First-principles data

MgBeZn₂Te₄ in #156 by PBEsol -> ΔEf -0.45 eV atom⁻¹
Zn₈CdSe₉ in #8, dopants on nearby sites by SevenNet-0 (machine-learned potential) -> pair interaction energy (negative = attractive) 0.044 eV